First-principles data

Compound & Method & Remark & Shortest Ti-C distance to the leaving ligand in the reactant [Å] & Longest titanium-carbon distance to the departing ligand in the reactant [Å] & Total Wiberg-Mayer bond index to the leaving ligand & q$_{Bader}$(leaving ligand) in the reactant [e] & ΔE$_{elec}$ for dissociation into unrelaxed fragments [kJ mol⁻¹] \\
\hline
gas-phase reaction TiCl4(C2H4) → TiCl4 + C2H4 & PBE0-D3(BJ) & a ligand is only loosely held & 3.926 & 3.931 & 0.00 & 0.01 & 13 \\
gas-phase reaction TiCp2Me2 → TiCpMe2 + Cp & PBE0-D3(BJ) & - & 2.365 & 2.410 & 1.20 & -0.44 & 418 \\